When Al3Cu10Ni [P3m1] is calculated with PET-OMat-S (machine-learned potential), the bulk modulus is 130 GPa.

We ran DFT (r2SCAN) on Ca3WO6 (tricalcium tungstate) [P21/c] (+2.4% uniaxial strain along [100]) and found that its mean electron mass is 1.15 electron masses.

When Sn3HfO8 [P422] is calculated with DFT (r2SCAN), the median energy of the optical transitions is 8.920 eV.

When SiCl3 [R-3] (at 1 GPa) is calculated with r2SCAN+D3(BJ), the median energy of the optical transitions is 10.19 eV.